## TiSn3S4Se4 (space group C2/m), +1.2% uniaxial strain along [001]
WC results
remark: doubtful: the gap is so narrow that the bands may be crossed or inverted
calculated band gap: 0.1 eV

## BeHgZn2Te4 (space group No. 5), +1.6% biaxial strain in the (001) plane
PBEsol results
longest Hg–neighbour distance in the first coordination sphere: 2.806 Å
out-of-plane strain ε<sub>⊥</sub> for the (001) orientation: -1.143 %

## Sn<sub>2</sub>ZrBa<sub>3</sub>O<sub>9</sub> (space group #65)
LDA+U results
cell volume per atom: 14 Å³/atom

## AgCo<sub>2</sub>Ru (space group #156)
PBE results
magnetization M: 0.8 μB/atom

## ZnCd<sub>4</sub>Mg<sub>2</sub>Se<sub>7</sub> (space group #160)
r²SCAN results
calculated band gap: 1.5 eV

## Sn<sub>2</sub>SSe (space group #14)
LDA results
remark: doubtful
calculated band gap: 0.5 eV

## PdBr2 (space group C2/c), +3.6% shear strain between [001] and [010]
LDA results
m<sub>e</sub>*: 0.53 mₑ

## Ag<sub>3</sub>Hf (space group #221), constrained to the HfRh<sub>3</sub> lattice
r²SCAN+rVV10 results
B<sub>0</sub>: 307 GPa

## PbInGd (space group #194)
PBE results
maximum local spin moment: 6.775 Bohr magnetons

## CdMgHF<sub>3</sub> (space group #63), (001) biaxial strain, ε = +1.5%
PBEsol results
m<sub>e</sub>*: 1.02 mₑ

## Cd3S2Se (space group P3m1)
HSE06 results
calculated band gap: 1.5 eV

## V<sub>2</sub>ErRb<sub>3</sub>O<sub>8</sub> (space group #164)
PBE+U results
cell volume per atom: 18 Å³/atom

## Bi<sub>4</sub>O<sub>3</sub>S<sub>3</sub> (space group #10)
r²SCAN results
Bi-site bond length averaged over the 6 nearest neighbours: 2.632 Å

## GeC (germanium carbide) (space group #119)
PBEsol results
remark: doubtful
mean density of states in a window of roughly ±0.2 eV centred on E<sub>F</sub>: 0.188 states/eV per atom

## PbSiGe2 (space group Pmm2), +4.5% shear strain between [100] and [001]
MACE-MPA-0 (machine-learned potential) results
energy relative to the unstrained structure: 4.321 meV per atom
shear stress τ: 1.155 GPa

## Ti<sub>3</sub>HfO<sub>8</sub> (space group #8), (001) biaxial strain, ε = +3.6%
PBEsol results
remark: doubtful
energy relative to the unstrained structure: 26.63 meV per atom

## In<sub>2</sub>BAlN<sub>4</sub> (space group #121)
PBE results
calculated minimum direct energy gap: 0.796 eV

## FeCdSr<sub>2</sub>O<sub>4</sub> (space group #139), (100) biaxial strain, ε = -1.6%
PBEsol results
magnetization M: 0.4 μB/atom

## BaSrTi2O6 (space group Fm-3m), -0.5% uniaxial strain along [110]
PBE results
energy relative to the unstrained structure: 0.287 meV per atom
uniaxial stress (tension positive): -1.359 GPa

## Cu<sub>5</sub>Ni<sub>5</sub>La<sub>2</sub> (space group #38), (001) biaxial strain, ε = -4.5%
PBE results
mean density of states in a window of roughly ±0.4 eV centred on E<sub>F</sub>: 0.521 states/eV per atom
energy relative to the unstrained structure: 37.85 meV per atom
average in-plane stress (σ<sub>xx</sub> + σ<sub>yy</sub>)/2 (tensile > 0): -9.222 GPa

## c-zirconium oxide, at 6 gigapascals
PET-OMat-S (machine-learned potential) results
remark: without LO-TO splitting
maximum zone-center phonon frequency (no LO-TO splitting): 567 cm-1
measured: ZrO2 (monoclinic, P21/c) at ambient pressure: highest zone-centre phonon 757 cm⁻¹ (highest Raman-active mode, Raman spectroscopy)

## SnF<sub>2</sub> (tin(II) fluoride) (space group #225)
LDA results
calculated minimum direct energy gap: 3.135 eV

## As<sub>4</sub>P<sub>3</sub>Cl<sub>3</sub> (space group #7), (001) biaxial strain, ε = +2.25%
PBE+D3 results
calculated minimum direct energy gap: 0.640 eV

## InZnScO<sub>4</sub> (space group #160), shear strain of +3% between the [0001] and [1-100] directions
PBE results
average nearest-neighbour interatomic distance: 2.054 Å
min. O–1NN distance: 1.985 Å
longest O–neighbour distance in the first coordination sphere: 2.267 Å